Calculated properties

Q: What does PBE give for ScRu3C [Pm-3m]?
A: The length of lattice vector a is 4.076 Å.
Experiment gives it a = 4.031 Å (filled Cu3Au type, slightly carbon-deficient ScRu3C1-x, in equilibrium with Ru and C).

Q: What does r2SCAN give for an aluminum-on-nickel substitution (Al_Ni) in D019 Ni3Zr (1 of 18 replaced)?
A: The length of lattice vector a is 5.288 Å, the c is 4.335 Å, the average distance from the dopant site to its 12 nearest neighbors is 2.663 Å and the change in average atomic volume is 1.866 %.